When tetragonal Li₇O₂Cl₃ in I4/mmm is calculated with DFT (PBEsol), the density is 2.098 g/cm³, the mean distance to the nearest neighbour is 2.066 Å, the lattice constant a is 3.816 Å, the lattice constant c is 20.32 Å and the mean distance from the Cl site to its first shell of neighbours is 2.692 Å.